| Formula | Space group | System | Theory | Remark | Result | observed |
|---|---|---|---|---|---|---|
| Rb3LuBr6 | R-3 | - | PET-OMat-S+D3(BJ) (machine-learned potential) | - | average volume per atom 39.1 Å3/atom | - |
| ZnSnAsSb | Cc, No. 9 | - | PET-MAD-S 1.6 (machine-learned potential) | - | average volume per atom 28.2 Å3/atom | - |
| Au$_{2}$CdSiSeS$_{2}$Te | Cm, No. 8 | - | r²SCAN | - | formation energy from the elements -0.30 eV atom⁻¹ | - |
| HP1-SiS$_{2}$ | P2$_{1}$/c, No. 14 | - | HSE06+D3 | - | theoretical energy band gap 4.32 eV | - |
| InGa$_{3}$P$_{2}$Sb$_{2}$ | P$\bar{4}$m2, No. 115 | - | r²SCANh | - | theoretical energy band gap 0.82 eV | - |
| SrY$_{2}$F$_{8}$ | C2/m, No. 12 | -1% uniaxial strain along [001] | HSE06 | - | theoretical E$_{g}$ (direct) 9.470 eV | - |
| TiGaSi | Cmcm, No. 63 | -2.4% biaxial strain in the (001) plane | HISS | - | D(E) averaged from about 0.2 eV below to about 0.2 eV above E$_{F}$ 0.295 states/eV per atom; elastic strain energy 15.73 meV/atom; average in-plane stress (tensile positive) -7.577 GPa | - |
| PdPt$_{2}$TeS$_{4}$Se | P1, No. 1 | - | r²SCAN+D3(BJ) | - | D(E) averaged from about 0.2 eV below to about 0.2 eV above E$_{F}$ 0.190 states/eV per atom | - |
| wurtzite BP | P6$_{3}$mc, No. 186 | -3.6% uniaxial strain along [0001] | LDA | - | lowest zone-center optical phonon frequency (negative if imaginary) 198.5 cm^-1; average ε$_{∞}$ 9.155; directionally averaged long-wavelength refractive index 3.026; refractive index difference n$_{e}$ − n$_{o}$ 0.026 | unstrained BP (F-43m): refractive index = 3 (at 632.8 nm, 298 K, Brewster angle); unstrained BP (zinc-blende, F-43m): electronic permittivity = 8.2 |
| B2 IrAl | Pm-3m | -1.5% uniaxial strain along [001] | HSE06 | without LO-TO splitting | maximum zone-center phonon frequency (no LO-TO splitting) 298 cm^-1 | - |
| In3AlO6 | P-6m2 | +1.6% uniaxial strain along [11-20] | HSE06 | - | unit cell dimension a 3.404 Å; lattice parameter c 12.05 Å; ρ$_{calc}$ 6.343 g cm⁻³; mean distance to the closest neighbouring atom 2.015 Å; minimum distance from Al to its nearest neighbors 1.830 Å; longest Al–neighbour distance in the first coordination sphere 1.989 Å | - |
| Mg3VRh4 | P4/mmm | - | MACE-MPA-0 (machine-learned potential) | - | average volume per atom 14.6 Å3/atom | - |